DFT results

- AlBP2 (Amm2): PBE+D3(BJ) density 2.215 g/cm³, mean distance to the nearest neighbour 1.988 Å, lattice constant a 6.794 Å, lattice constant b 3.476 Å, lattice constant c 19.00 Å, mean distance from the P site to its first shell of neighbours 1.981 Å
- Pb2AlNbO6 (Pmm2): DFT (PBEsol) density 8.586 g/cm³, mean distance to the nearest neighbour 2.036 Å, lattice constant a 3.926 Å, lattice constant b 7.803 Å, lattice constant c 3.979 Å, mean distance from the Al site to its 6 nearest neighbours 1.960 Å